compound & symmetry & method & remark & formation energy referenced to the Pmmn phases of NbNiPt and TaNiPt [meV per atom] \\
\hline
TaNb3Ni4Pt4 & Pmm2 & r2SCAN & doubtful: it includes the strain energy of another functional's geometry & 0.295 \\